| Formula | Space group | System | Functional | Remark | Result | measured |
|---|---|---|---|---|---|---|
| monoclinic ordered Hf₀.₂₅Zr₀.₅Ti₀.₂₅N | C2/m, No. 12 | - | DFT (PBEsol) | - | formation enthalpy -1.9 eV/atom | - |
| β-tin silicon | - | +3% uniaxial strain along [110] | MACE-MPA-0 (machine-learned potential) | - | ΔE vs. the undeformed cell 5.584 meV/atom; σ (uniaxial, tension positive) 3.802 GPa | - |
| lead(II) oxide | - | nanosheet, +1.5% uniaxial strain in its plane, at right angles to a shortest lattice vector | DFT (PBEsol) | - | ΔE vs. the undeformed cell -0.060 meV/atom; 2D uniaxial stress σ (positive in tension) -0.042 N/m | - |
| trigonal Zn₃In₂O₆ | P3m1, No. 156 | - | PBE+D3(BJ) | - | calculated density 6.077 g/cm^3; mean nearest-neighbour distance 2.014 Å; lattice constant a 3.423 Å; cell parameter along the c axis 14.05 Å; O-site bond distance averaged over the first neighbor shell 2.062 Å | - |
| cubic ordered Si₀.₁₂₅Ge₀.₈₇₅ | P4̄3m, No. 215 | -0.5% biaxial strain in the (001) plane | SevenNet-l3i5 (machine-learned potential) | - | atomic volume 23 A^3/atom | - |
| tetragonal Sr₂BiNbO₆ | I4/m, No. 87 | - | TPSS | - | average electron effective mass 0.59 m_e | - |
| InGaAlP3 | P3m1 | -2.25% uniaxial strain along [1-100] | RPBE | - | lowest q = 0 optical phonon frequency ν_opt (minus sign if imaginary) 60.75 cm-1 | - |
| monoclinic NbTiCN | Cm, No. 8 | - | DFT (PBEsol) | doubtful: two programs disagree under PBEsol | average DOS within approximately ±0.4 eV of the Fermi level 0.341 states/eV per atom | - |
| tetragonal ordered Hf₀.₅Ti₀.₅O₂ | P4̄m2, No. 115 | - | GW (G0W0 from PBE) | - | calculated bandgap 4.0 eV | Hf0.5Ti0.5O2 (orthorhombic, Pbcn): optical gap 3.42 eV (film, as deposited, indirect allowed transition, XPS Hf:Ti 0.48:0.52, optical absorption) |
| MgCu2-type LuAl₂ | - | - | DFT (PBEsol) | without LO-TO splitting | highest optical phonon frequency at Γ 428 cm-1 | - |
| monoclinic PbSi₅N₈ | Pm, No. 6 | - | PET-OMAD-S+D3(BJ) (machine-learned potential) | - | Voigt–Reuss–Hill shear modulus 86.79 GPa; polycrystalline Young's modulus (Hill) 220.7 GPa; Poisson's ratio (Hill) 0.272; isotropic aggregate VP 7.530 km s⁻¹; isotropic aggregate VS 4.216 km s⁻¹; Debye temperature derived from elastic moduli 625.1 K | - |
| hexagonal Co₆Cd₄B | P6₃/mmc, No. 194 | - | DFT (PBE) | - | formation enthalpy 0.2 eV/atom | - |
| trigonal ordered Ga₀.₅Al₀.₅N | P3m1, No. 156 | -0.5% uniaxial strain along [1-100] | LAK | - | ΔE vs. the undeformed cell 0.370 meV/atom; σ (uniaxial, tension positive) -1.731 GPa | - |
| ZrSnGeSi3N8 | R3m | +2.4% uniaxial strain along [0001] | DFT-LDA | - | average electron effective mass 0.18 m_e | - |
| rhombohedral Zr₃Si₃N₈ | R3, No. 146 | - | DFT (PBE) | - | lowest q = 0 optical phonon frequency ν_opt (minus sign if imaginary) 100.6 cm-1; average electronic part of the relative permittivity 7.073; isotropically averaged refractive index n(λ → ∞) 2.659; refractive index difference ne − no -0.073 | - |
| hexagonal TaCrN₂ | P6̄m2, No. 187 | - | DFT (PBE) | - | atomic volume 10 A^3/atom | - |